Q: What does HSE give for CoPt2Ni8 (C2/m) (+0.5% biaxial strain in the (010) plane)?
A: The density of states within about 0.4 eV of the Fermi level is 0.346 states/eV per atom, the spin polarisation near the Fermi level is -35.95 % and the largest spin moment on one atom is 2.181 μB.

Task: estimate the mBEEF result for La2CuO4 (Cmce) (+2.25% shear strain between [001] and [100]).
Answer: density of states within about 0.4 eV of the Fermi level 0.143 states/eV per atom

Task: estimate the rev-vdW-DF2 result for NbW2MoS8 (P3m1) (-1.2% uniaxial strain along [1-100]).
Answer: density of states within about 0.4 eV of the Fermi level 0.202 states/eV per atom

Q: What does GGA-PBEsol give for WNbCN (P4/mmm)?
A: The density of states within about 0.4 eV of the Fermi level is 0.507 states/eV per atom.

Task: estimate the HSE06+D3(BJ) result for Sn4S5Se2Te (P3m1) (-1.5% uniaxial strain along [11-20]).
Answer: density of states within about 0.4 eV of the Fermi level 0.098 states/eV per atom

Task: estimate the DFT-LDA result for CrCu5 (C2/m).
Answer: density of states within about 0.4 eV of the Fermi level 0.544 states/eV per atom and largest spin moment on one atom 2.927 μB

Task: estimate the r2SCAN+rVV10 result for Zr3Co4Ge2Si2 (Immm).
Answer: density of states within about 0.4 eV of the Fermi level 0.628 states/eV per atom

Task: estimate the rVV10 result for Sr8Ir4CoPd3 (R3m).
Answer: density of states within about 0.4 eV of the Fermi level 0.761 states/eV per atom, spin polarisation near the Fermi level -15.33 % and largest spin moment on one atom 1.362 μB